1. MgPd5Ga2 in I4/mmm: DFT (LDA) mean density of states in a window of roughly ±0.4 eV centred on E_F 0.273 states/eV per atom
2. MnOF2(010) slab in P21/c, 9.8 Å film: DFT-r2SCAN magnetization M 1.00 μB per atom
3. Sr4SnP(101) slab in P4/mmm, 8.7 Å film: DFT-r2SCAN average nearest-neighbor distance ⟨d_NN⟩ 3.229 Å, extent of the slab's atomic coordinates along the surface normal 6.908 Å, minimum nearest-neighbour distance 3.146 Å
4. PtSi2 in Pnnm, Bi dopant on a Si site, 1 in 16: r2SCAN+SOC mean density of states in a window of roughly ±0.4 eV centred on E_F 0.308 states/eV per atom
5. Mg2In5Bi in Pbam, neutral In vacancy (site 1 of 3), 32-atom cell: DFT-r2SCAN mean outward relaxation of the nearest neighbours around the defect -0.103 Å, maximum atomic displacement in the host lattice 0.603 Å
6. MgCdHg2Te4 in P-42m, Au dopant on a Cd site, 1 in 4: DFT-HSE06 theoretical largest energy gap near the Fermi level 0.795 eV, theoretical E_gap (HOMO-LUMO) 0.000 eV
7. SrPdAg4 in F-43m: TPSS (remark: doubtful: the average over energy may be far from the value at the Fermi level itself, and can even change the other way) mean density of states in a window of roughly ±0.4 eV centred on E_F 0.302 states/eV per atom
8. PtAuAgZn in P4mm: DFT-r2SCAN mean density of states in a window of roughly ±0.2 eV centred on E_F 0.254 states/eV per atom, ⟨v_F⟩ 10.68 10⁵ m/s
9. Y3Ge2 in P4/mbm: DFT-HSE06 mean density of states in a window of roughly ±0.2 eV centred on E_F 0.680 states/eV per atom
10. Mg3Sc3Pd2Au, (10-10)-oriented slab, about 12 Å thick (on the ordered crystal's own axes), with Ca for the outermost Mg: DFT-HSE06 work function φ 3.28 eV
11. ThSi2-type YSi2, Re dopant on a Si site, 1 in 20: r2SCAN+SOC mean density of states in a window of roughly ±0.4 eV centred on E_F 0.429 states/eV per atom
12. NaPS3 in P21/m, Cl dopant on a S site (site 1 of 5), 1 in 24: WC total spin magnetic moment of the cell 1 μ_B, largest on-site spin moment 0.284 μ_B
13. LiZrMn2Se6 in P-3m1, neutral Li antisite on the Mn site, 30-atom cell, from the pure elements: r2SCAN+rVV10 formation enthalpy 0.72 eV
14. Ga2AlAsSb2 in Pm, Sn dopant on a Ga site (site 3 of 4), 1 in 8: DFT-HSE06 theoretical largest energy gap near the Fermi level 0.429 eV, theoretical E_gap (HOMO-LUMO) 0.000 eV
15. RhCo4(110) slab in I4/mmm, 5.4 Å film: DFT-r2SCAN magnetization M 1.80 μB per atom
16. Sc4Ni3PtCu4Sn4 in P-43m: DFT-PBEsol formation energy per atom -0.55 eV atom⁻¹